Calculated properties

The reaction O-H* + MoOCl4 → O-MoOCl3* + HCl at a full inhibitor layer of aniline (bound by aniline + OH* → C6H6N* + H2O; 4.5 per nm²), less one molecule per cell, on amorphous Al2O3 surface with an OH density of 7.2 nm⁻² (1.11 nm² cell, gas at 10 Pa) was studied in transition-state theory on rev-vdW-DF2//r²SCAN+rVV10 (remark: not checked against measurements; from a constrained structure, not a true saddle; one patch of a glass that a learned potential made; the slab has a lower form; the true top may be higher; with estimated vibrations), where its common logarithm of the net per-site reaction rate in s⁻¹ at 250 °C, competition from other reactions ignored equals -9.1, its common logarithm of the net per-site reaction rate in s⁻¹ at 400 °C, competition from other reactions ignored equals -7.2 and its common logarithm of the net per-site reaction rate in s⁻¹ at 550 °C, competition from other reactions ignored equals -5.9.

Within transition-state theory on r²SCAN+rVV10, the reaction RuO4 → RuO4* (in which the surface's Si-N bond parts) at a full inhibitor layer of benzenethiol (bound by PhSH + NH2* → C6H5S* + NH3; 3.4 per nm²) on amorphous Si3N4 with 4.3 NH2 and 4.3 NH per nm² (1.16 nm² cell, gas at 10 Pa) (remark: not checked against measurements; from a constrained structure, not a true saddle; its edge-sharing tetrahedra may be unusually reactive; one patch of a glass that a learned potential made; the final products' energy is unknown; the slab has a lower form; with estimated vibrations) is found to have a common logarithm of the net per-site reaction rate in s⁻¹ at 150 °C, competition from other reactions ignored of -30.3, a common logarithm of the net per-site reaction rate in s⁻¹ at 250 °C, competition from other reactions ignored of -24.3 and a common logarithm of the net per-site reaction rate in s⁻¹ at 350 °C, competition from other reactions ignored of -20.3.

Within transition-state theory on rev-vdW-DF2//r²SCAN+rVV10, the reaction Ru(dmbd)(CO)3 → Ru(dmbd)(CO)2* + CO (Ru(dmbd)(CO)3 = tricarbonyl(2,3-dimethylbutadiene)ruthenium) at a full inhibitor layer of (dimethylamino)trimethylsilane (bound by SiMe3(NMe2) + H* → SiC3H9* + C2H7N; 2.8 per nm²), less one molecule per cell, on amorphous SiO2 surface with an OH density of 4.1 nm⁻² (1.45 nm² cell, gas at 10 Pa) (remark: not checked against measurements; a spectator ligand has slipped on or left its metal; from a constrained structure, not a true saddle; one patch of a glass that a learned potential made; the constraint may raise the top; the slab has a lower form; the true top may be higher; with estimated vibrations) is found to have a common logarithm of the net per-site reaction rate in s⁻¹ at 150 °C, competition from other reactions ignored of -33.0, a common logarithm of the net per-site reaction rate in s⁻¹ at 250 °C, competition from other reactions ignored of -27.4 and a common logarithm of the net per-site reaction rate in s⁻¹ at 350 °C, competition from other reactions ignored of -23.5.

The reaction RuO4 → RuO3* + O* at a full inhibitor layer of aniline (bound by aniline → C6H6N* + ½ H2; 1.9 per nm²), less one molecule per cell, on clean ruthenium (0001) surface (1.57 nm² cell, gas at 10 Pa) was studied in transition-state theory on rev-vdW-DF2//r²SCAN+rVV10 (remark: not checked against measurements; an unconfirmed saddle; its electronic state is in doubt; with estimated vibrations), where its common logarithm of the net per-site reaction rate in s⁻¹ at 150 °C, competition from other reactions ignored equals 4.3, its common logarithm of the net per-site reaction rate in s⁻¹ at 250 °C, competition from other reactions ignored equals 4.3 and its common logarithm of the net per-site reaction rate in s⁻¹ at 350 °C, competition from other reactions ignored equals 4.2.

The reaction OH* + benzotriazole → C6H4N3* + H2O on amorphous HfO2 surface with an OH density of 6.7 nm⁻² (1.19 nm² cell, gas at 10 Pa) was studied in transition-state theory on HSE06-D3(BJ)//r²SCAN+rVV10 (remark: r2SCAN+rVV10 missed its lab check on sticking probabilities; a lower path may exist; one patch of a glass that a learned potential made; other bonds change too; the product can fall back, so it assumes a further step that takes 1 s), where its common logarithm of the net per-site reaction rate in s⁻¹ at 150 °C, competition from other reactions ignored equals -3.4, its common logarithm of the net per-site reaction rate in s⁻¹ at 250 °C, competition from other reactions ignored equals -2.5, its common logarithm of the net per-site reaction rate in s⁻¹ at 350 °C, competition from other reactions ignored equals -0.9 and its common logarithm of the net per-site reaction rate in s⁻¹ at 450 °C, competition from other reactions ignored equals -0.3.

The reaction Hf(OiPr)4 → Hf(OiPr)3* + OiPr* (Hf(OiPr)4 = tetraisopropoxohafnium) at a full inhibitor layer of acetylacetone (enol) (bound by Hacac → C5H7O2* + ½ H2; 2.7 per nm²), less one molecule per cell, on clean tungsten (110) surface (1.48 nm² cell, gas at 10 Pa) was studied in transition-state theory on rev-vdW-DF2//r²SCAN+rVV10 (remark: not checked against measurements; a higher saddle may lie on the way; from a constrained structure, not a true saddle; the product can fall back, so it assumes a further step that takes 1 s; with estimated vibrations), where its common logarithm of the net per-site reaction rate in s⁻¹ at 150 °C, competition from other reactions ignored equals -6.0, its common logarithm of the net per-site reaction rate in s⁻¹ at 250 °C, competition from other reactions ignored equals -8.5 and its common logarithm of the net per-site reaction rate in s⁻¹ at 350 °C, competition from other reactions ignored equals -10.1.

Within transition-state theory on rev-vdW-DF2//r²SCAN+rVV10, the reaction Hf(NMe2)4 → Hf(NMe2)3* + NMe2* (Hf(NMe2)4 = tetrakis(dimethylamido)hafnium) at a full inhibitor layer of 1-hexyne (bound by BuCCH → C6H9* + ½ H2; 6.1 per nm²), less one molecule per cell, on bare Cu(111) (1.48 nm² cell, gas at 10 Pa) (remark: not checked against measurements; a surface atom is drawn up, over an unknown barrier; from a constrained structure, not a true saddle; its electronic state is in doubt; the final products' energy is unknown; the inhibitors move aside, over an unknown barrier; with estimated vibrations) is found to have a common logarithm of the net per-site reaction rate in s⁻¹ at 150 °C, competition from other reactions ignored of -48.6, a common logarithm of the net per-site reaction rate in s⁻¹ at 250 °C, competition from other reactions ignored of -40.3 and a common logarithm of the net per-site reaction rate in s⁻¹ at 350 °C, competition from other reactions ignored of -34.7.